Calculated properties

According to transition-state theory on rev-vdW-DF2//r2SCAN+rVV10, the reaction N-H* + MoCl5 → N-MoCl4* + HCl on (101) face of α-cristobalite (SiO2) bearing 4.9 NH2 groups per square nanometer (1.63 nm² cell, gas at 10 Pa) (remark: not checked against measurements; the adsorbed by-product has given its proton to another atom; the slab has a lower form; the surface is metastable, as it has a lower form) has an Ea,des of the gaseous product at 250 °C (Arrhenius) of 0.63 eV and a log10 of the desorption rate constant of the gaseous product in s⁻¹ at 250 °C of 10.5.
According to transition-state theory on r2SCAN+rVV10, the reaction N-H* + AlMe2(OiPr) → N-AlMe2* + iPrOH (AlMe2(OiPr) = isopropoxodimethylaluminium) on a-Si3N4 surface bearing 4.3 NH2 groups and 4.3 NH groups per nm² (1.16 nm² cell, gas at 10 Pa) (remark: not checked against measurements; its edge-sharing tetrahedra may be unusually reactive; one patch of a glass that a learned potential made; the slab has a lower form) has an Ea,des of the gaseous product at 250 °C (Arrhenius) of 0.85 eV, a log₁₀ of the Arrhenius prefactor for desorption of the gaseous reaction product, in s⁻¹, at 250 °C of 17.4 and a log10 of the desorption rate constant of the gaseous product in s⁻¹ at 250 °C of 9.2.